orthorhombic Mn11Ge8(100) surface (Pnma) | r2SCAN | E_surf: 1.2 J m-2
rhombohedral SbSiTe3 (R-3), point defect V_{Sb}^0 | r2SCAN+rVV10 with the RPA's correction | antimony vacancy energy E_vac with the random-phase approximation (RPA) correction: 1.08 eV
monoclinic UIn2Sr3O9(013) surface (P21/c) | r2SCAN | E_surf: 1.1 J m-2
orthorhombic pentacalcium trialuminate (Cmc21) | r2SCAN | modulus of rigidity: 50 GPa | Young modulus: 130 GPa
orthorhombic AuLa3N (Pnma) | r2SCAN+rVV10 | net magnetic moment μ: 0.0 Bohr magnetons per atom
orthorhombic Bi2Ag4O5 (Pnna) | the study of doping limits (r2SCAN, against HSE06's band edges) | n-type doping limit (E_CBM − EF): 1.12 eV
monoclinic barium thiosilicate(011) surface (P21/m) | r2SCAN | E_surf: 0.3 J m-2
rhombohedral IrMn3Ta2 (R-3m) | r2SCAN | net magnetization after relaxing the spin orientations: 0.00 T | stabilization energy of the lowest collinear or noncollinear state relative to the ferromagnet: 76 meV per magnetic atom
cubic TiCa6O8 (Fm-3m) | PBE0 | ΔEf: -3.1 eV atom⁻¹
monoclinic GaScLa2O6 (P21/c) | HSE06 | theoretical energy band gap: 6.2 eV
cubic SnGd3N (Pm-3m) | r2SCAN | ΔEf: -1.1 eV atom⁻¹
orthorhombic Ba2Si5N8 (Pmn21) | r2SCAN+rVV10 | ΔEf: -1.4 eV atom⁻¹
Mn13Fe3 (Amm2) | r2SCAN | surface energy of the most stable facet and termination: 1.60 J m-2 | work function of the most stable termination of the lowest-energy surface: 3.76 eV
tetragonal PdBF5 (P4/n) | r2SCAN+rVV10 | net magnetic moment μ: 0.0 Bohr magnetons per atom
matlockite-type praseodymium oxychloride | r2SCAN+rVV10 | ΔEf: -3.4 eV atom⁻¹; vs measured: formation enthalpy = -1014 kJ/mol, or -3.503 eV/atom (298 K)
trigonal InSiSe3 (P-31m), start: r²SCAN, carriers: electrons | G0W0@r2SCAN, with spin-orbit coupling where it matters, averaged at 300 K, over all directions | mean G₀W₀ electron effective mass: 0.15 m₀